First-principles data

Crystal, Space group, Theory, V/N [Å³ per atom]
RbSbO3, Pm-3m, BLYP, 14.5